a-SiO2/largely crystalline HfO2 stack with a dipole layer of 75% Ti/25% Dy oxide
functional: r2SCAN with HSE06's opening
remark: a learned potential made the glass; 4f levels left out
calculated slab bandgap: 4.250 eV

a-SiO2/largely crystalline HfO2 stack with a dipole layer of 75% Ti/25% Mg oxide
functional: r2SCAN with HSE06's opening
remark: a learned potential made the glass
calculated slab bandgap: 4.194 eV

amorphous SiO2/largely crystalline HfO2 with an oxide layer of 50% Dy and 50% Gd, at 3.6×10¹⁴ cations/cm²
functional: r2SCAN with HSE06's opening
remark: a learned potential made the glass; this method failed its lab check; 4f levels left out
calculated slab bandgap: 5.019 eV

a-SiO2/largely crystalline HfO2 stack with a dipole layer of 50% Sc/50% Tc oxide
functional: r2SCAN with HSE06's opening
remark: a learned potential made the glass
calculated slab bandgap: 2.061 eV